Formula & Symmetry & Theory & Formation energy [eV/atom] \\
\hline
InSbSe4 & Cmmm & r2SCAN & -0.15 \\